First-principles data

InGaZnO4 quenched into the amorphous state at 270 K ps⁻¹, O atom (bonded to 1 In, 1 Ga and 1 Zn; to 2 In and 1 Ga without the defect; 2.46 Å from the defect) at an O vacancy holding one H (charge -1; as H on metal; the missing O was bonded to 2 In, 1 Ga and 1 Zn; nearest metals Ga at 1.8 Å, Zn at 1.9 Å, In at 2.3 Å, In at 3.5 Å and In at 3.6 Å)
functional: HSE06 on r²SCAN geometries
remark: such values missed their lab check; a learned potential made the glass; metals trap two of the electrons, and in HSE06 such forms are almost never as stable as charge +1; includes a lasting rearrangement of the glass
nuclear quadrupole coupling constant C_Q of ¹⁷O: 3.94 MHz